Formula, System, Functional, Remark, Result
compacted SiO2 glass, one HCl molecule, rev-vdW-DF2 on r²SCAN+rVV10 geometries, "not checked against measurements; the glass is a bond-switching model; for the intact gas, which may also react with the glass; in some cells the top is approximate, as no saddle converged", "median permeation activation energy E_P (5 cells, maximum along the most favorable pathway through the glass, measured from the free gas) 2.31 eV; activation energy for diffusion, from the most stable site to the top of the easiest path through the glass (median of 5 cells) 2.34 eV"
porous organosilicate glass (SiCOH) with a CH3:Si ratio of 2:3 (Si27C18O45H54 model), "one Ne atom, closest guest–host pair Ne···H at 2.74 Å, in one cell's bottleneck centred 2.72 Å from the nearest atom of the glass without the guest", rev-vdW-DF2 on r²SCAN+rVV10 geometries, "not checked against measurements; the glass is a bond-switching model; the top is approximate, as no saddle converged", "energy barrier for permeation from the gas phase to the highest saddle point on the most favourable path through the glass -0.03 eV; diffusion energy barrier ΔE_diff (top of the easiest pathway through the glass, with the lowest-energy site as zero) 0.03 eV"